Calculated properties

tetragonal YbRuIrSi2 [No. 119]; r²SCAN; absorptive part ε2 of the interband dielectric function averaged from 800 to 2500 nm: 26
triclinic Mn(SO4)F [No. 2]; r2SCAN+U; volume per atom: 12.2 Å³/atom
Ba6RhPd2Au [R3]; r²SCAN; plasma frequency: 2.03 eV; rms band velocity at the Fermi level: 3.42 ×10⁵ m/s; ρ0λ product: 44.7 ×10⁻¹⁶ Ω m²; min. plasma freq.: 1.81 eV; maximum plasma frequency: 2.41 eV; ρ0λ along the best axis: 33.0 ×10⁻¹⁶ Ω m²
orthorhombic BiSbS3 [No. 62]; GW (G0W0 from r2SCAN); theoretical E_gap: 1.93 eV
monoclinic TaPd8Al2 [No. 12]; r²SCAN; tantalum 5d occupation number per atom: 3.6; normalized first moment of the occupied Ta 5d projected density of states about EF: -3.14 eV; palladium 4d occupation number per atom: 9.3; normalized first moment of the occupied Pd 4d projected density of states about EF: -3.21 eV; aluminum 3p occupation number per atom: 2.1; normalized first moment of the occupied Al 3p projected density of states about EF: -3.83 eV
tetragonal AgPdInF6 [No. 102]; r²SCAN; volume per atom: 15.1 Å³/atom
triclinic C22H32CuF2N4O6 [No. 2]; r2SCAN+rVV10; avg. Bader charge (N): -1.13 e; avg. Bader charge (H): 0.17 e; avg. Bader charge (Cu): 1.07 e; avg. Bader charge (C): 0.32 e; avg. Bader charge (O): -1.26 e; avg. Bader charge (F): -0.69 e
Lu2Ti2O7 [P21]; r²SCAN; formation energy: -3.62 eV atom⁻¹
trigonal Sc2Pd4In3 [No. 164]; r²SCAN; imaginary part of the interband dielectric function at 3 eV: 15; imaginary part of the interband dielectric function at 5 eV: 8.8
Sc2Pd3Au3 [R32]; r²SCAN; theoretical Eg^SOC: 0.00 eV
orthorhombic Rb3NbPo2Se2 [No. 42]; r2SCAN with spin–orbit coupling; valence-band spin-splitting energy: 7 meV; linear spin-splitting coefficient for holes: 0.07 eV Å; spin splitting ΔCB: 6 meV; spin-splitting coefficient α for conduction electrons: 0.19 eV Å
monoclinic C3H4N2OS [No. 14]; r2SCAN+rVV10; density-of-states mass of conduction electrons: 4.4 m_0; effective density of states in the conduction band at room temperature: 2.3e+20 cm^-3; energy difference between the first and second conduction bands: 0.00 eV; hole effective mass mp*: 14 m_0; mh* (DOS): 11 m_0; effective density of states at the valence band edge at room temperature: 8.9e+20 cm^-3
tetragonal ScFe4Zn8 [No. 139]; r²SCAN; position of the reflectivity dip: 650 nm; reflectance R(λ_dip): 52 %
trigonal YZr3Zn8 [No. 156]; r²SCAN; Y-4d N(EF) per eV per Y atom: 0.99; Zr-4d N(EF) per eV per Zr atom: 1.09; Zn-3d N(EF) per eV per Zn atom: 0.014
orthorhombic SrAuGa [No. 44]; r²SCAN; imaginary part of the interband dielectric function at 3 eV: 7.1; imaginary part of the interband dielectric function at 5 eV: 5.3
tetragonal Sr2CeN2Cl2 [No. 139]; r²SCAN; formation energy: -1.96 eV atom⁻¹
CdCr2(P2O7)2 [P-1]; HSE; theoretical Eg (direct): 4.48 eV
monoclinic Y6P5Se [No. 12]; r²SCAN; imaginary part of the interband dielectric function at 0.5 eV: 0.34; imaginary part of the interband dielectric function at 0.75 eV: 0.11; imaginary part of the interband dielectric function at 1 eV: 0.05; imaginary part of the interband dielectric function at 1.25 eV: 0.03; imaginary part of the interband dielectric function at 1.5 eV: 0.21; imaginary part of the interband dielectric function at 2 eV: 6.9
orthorhombic RhPd5Al6 [No. 65]; r²SCAN; imaginary part of the interband dielectric function at 0.5 eV: 59; imaginary part of the interband dielectric function at 0.75 eV: 17; imaginary part of the interband dielectric function at 1 eV: 7.1; imaginary part of the interband dielectric function at 1.25 eV: 3.3; imaginary part of the interband dielectric function at 1.5 eV: 2.0; imaginary part of the interband dielectric function at 2 eV: 2.4
CoZn15 [P-6m2]; r²SCAN; mean Bader basin volume V_Bader of Co: 13.4 Å3; mean Bader basin volume V_Bader of Zn: 13.7 Å3
monoclinic K2Tc3Se6 [No. 15]; r2SCAN shifted to the HSE06 gap; theoretical blueshift of the absorption onset from the bandgap: 0.18 eV; direct absorption onset at α = 10 μm⁻¹: 2.14 eV; α at 589 nm (direct transitions only): 8.5 per μm; ideal solar cell efficiency for a 0.5 μm thick absorber with direct absorption only: 24.5 %
tetragonal MgRu2B2 [No. 127]; r²SCAN; ρλ product along the least favorable axis: 23.8 ×10⁻¹⁶ Ω m²
BaIn6Ge2 [P4/mmm]; r²SCAN; stiffness coefficient c11: 44.4 GPa; stiffness coefficient c12: 43.5 GPa; stiffness coefficient c13: 36.6 GPa; stiffness coefficient c33: 50.6 GPa; stiffness coefficient c44: 7.7 GPa; stiffness coefficient c66: 14.7 GPa
monoclinic Ca2Mg3Ag2 [No. 12]; r²SCAN; energy width ΔE of the hyperbolic window: 0.00 eV; absorptive part ε2 of the interband dielectric function averaged from 800 to 2500 nm: 41